Simulation summary

Ti4WRh3 in P4/mmm, No. 123 by r2SCAN => small-sphere absorption in water over the 400–700 nm range 12 μm²/μm³, small-sphere absorption in water over the 700–1350 nm range 4.2 μm²/μm³
Co3GaGe2 in P6/mmm, No. 191 by r2SCAN => small-sphere absorption in water over the 400–700 nm range 16 μm²/μm³, small-sphere absorption in water over the 700–1350 nm range 4.7 μm²/μm³
PdPt2Al2 in P4/mbm, No. 127 by r2SCAN => small-sphere absorption in water over the 400–700 nm range 18 μm²/μm³, small-sphere absorption in water over the 700–1350 nm range 6.0 μm²/μm³
Li2AgIn in F-43m, No. 216 by r2SCAN => small-sphere absorption in water over the 400–700 nm range 52 μm²/μm³, small-sphere absorption in water over the 700–1350 nm range 1.2 μm²/μm³
Ac2Ni2I in P-6m2, No. 187 by r2SCAN+rVV10 => small-sphere absorption in water over the 400–700 nm range 20 μm²/μm³, small-sphere absorption in water over the 700–1350 nm range 5.2 μm²/μm³
PtAg3 in R-3m, No. 166 by r2SCAN => small-sphere absorption in water over the 400–700 nm range 28 μm²/μm³, small-sphere absorption in water over the 700–1350 nm range 2.4 μm²/μm³
Zr2Cd in I4/mmm, No. 139 by r2SCAN => small-sphere absorption in water over the 400–700 nm range 15 μm²/μm³, small-sphere absorption in water over the 700–1350 nm range 4.9 μm²/μm³
Zr2AuB2 in Cmmm, No. 65 by r2SCAN => small-sphere absorption in water over the 400–700 nm range 16 μm²/μm³, small-sphere absorption in water over the 700–1350 nm range 7.7 μm²/μm³
Ni3Cu in P-6m2, No. 187 by r2SCAN => small-sphere absorption in water over the 400–700 nm range 15 μm²/μm³, small-sphere absorption in water over the 700–1350 nm range 3.6 μm²/μm³
LaNi2SnAs in P4/nmm, No. 129 by r2SCAN => small-sphere absorption in water over the 400–700 nm range 19 μm²/μm³, small-sphere absorption in water over the 700–1350 nm range 6.7 μm²/μm³
ZrTi in Pmma, No. 51 by r2SCAN => small-sphere absorption in water over the 400–700 nm range 12 μm²/μm³, small-sphere absorption in water over the 700–1350 nm range 3.9 μm²/μm³
BaRhIrGa2 in P4/nmm by r2SCAN => small-sphere absorption in water over the 400–700 nm range 16 μm²/μm³, small-sphere absorption in water over the 700–1350 nm range 4.9 μm²/μm³
NbPdAu2 in P4/mmm, No. 123 by r2SCAN => small-sphere absorption in water over the 400–700 nm range 13 μm²/μm³, small-sphere absorption in water over the 700–1350 nm range 3.7 μm²/μm³
Pd6PtAg5 in Immm, No. 71 by r2SCAN => small-sphere absorption in water over the 400–700 nm range 21 μm²/μm³, small-sphere absorption in water over the 700–1350 nm range 4.5 μm²/μm³
Mg2PdAu4Zn in P4/mmm, No. 123 by r2SCAN => small-sphere absorption in water over the 400–700 nm range 20 μm²/μm³, small-sphere absorption in water over the 700–1350 nm range 2.5 μm²/μm³
Y4AsTeSe2 in P2/m, No. 10 by r2SCAN+rVV10 => small-sphere absorption in water over the 400–700 nm range 23 μm²/μm³, small-sphere absorption in water over the 700–1350 nm range 16 μm²/μm³
ScCo2CP in Cmcm by r2SCAN => small-sphere absorption in water over the 400–700 nm range 14 μm²/μm³, small-sphere absorption in water over the 700–1350 nm range 4.9 μm²/μm³
CaRh3B2 in P6/mmm, No. 191 by r2SCAN => small-sphere absorption in water over the 400–700 nm range 18 μm²/μm³, small-sphere absorption in water over the 700–1350 nm range 5.7 μm²/μm³
Mg8Mn in I4/mmm by r2SCAN => small-sphere absorption in water over the 400–700 nm range 7.6 μm²/μm³, small-sphere absorption in water over the 700–1350 nm range 1.8 μm²/μm³
Pt5Ga3 in Cmmm by r2SCAN => small-sphere absorption in water over the 400–700 nm range 12 μm²/μm³, small-sphere absorption in water over the 700–1350 nm range 5.2 μm²/μm³
CuAg3 in C2/m, No. 12 by r2SCAN => small-sphere absorption in water over the 400–700 nm range 40 μm²/μm³, small-sphere absorption in water over the 700–1350 nm range 0.53 μm²/μm³
GaSn2 in C2/m, No. 12 by r2SCAN => small-sphere absorption in water over the 400–700 nm range 4.9 μm²/μm³, small-sphere absorption in water over the 700–1350 nm range 1.5 μm²/μm³
CaAuSi in P-6m2 by r2SCAN => small-sphere absorption in water over the 400–700 nm range 26 μm²/μm³, small-sphere absorption in water over the 700–1350 nm range 11 μm²/μm³
Pt3CuGa in C2/c, No. 15 by r2SCAN => small-sphere absorption in water over the 400–700 nm range 19 μm²/μm³, small-sphere absorption in water over the 700–1350 nm range 4.8 μm²/μm³